Calculated properties

Q: What does r²SCAN give for HfZrPt6 in P63/mmc?
A: The distance between nearest platinum atoms is 2.79 angstrom, the shortest Hf–Pt distance is 2.84 angstrom and the shortest Zr–Pt distance is 2.84 angstrom.

Q: What does r²SCAN give for Ba<sub>2</sub>Ir<sub>2</sub>Zn<sub>3</sub>Ga in Cm, #8?
A: The barium 5p occupation number per atom is 6.0, the barycentre of the filled part of the Ba 5p band referenced to the Fermi energy is -13.76 eV, the iridium 5d occupation number per atom is 8.6, the barycentre of the filled part of the Ir 5d band referenced to the Fermi energy is -2.25 eV, the zinc 3d occupation number per atom is 10 and the barycentre of the filled part of the Zn 3d band referenced to the Fermi energy is -7.25 eV.